First-principles data

formula & symmetry & case & method & remark & result \\
\hline
hafnia (HfO$_2$) & No. 29 & nearest-neighbor Si$_\text{Hf}$–Ta$_\text{Hf}$ pair & r²SCAN & some electrons of Si_Hf–Ta_Hf(-4) may be the host's own; the host may rearrange around Si_Hf–Ta_Hf(-4) & metastable charge-state transition level (4-/3-) referenced to the VBM 4.56 eV; metastable charge-state transition level (5-/4-) referenced to the VBM 4.82 eV \\
m-zirconium dioxide & - & nearest-neighbor Si$_\text{Zr}$–Y$_\text{Zr}$ pair & r²SCAN & - & metastable charge-state transition level (2-/-) referenced to the VBM 4.24 eV \\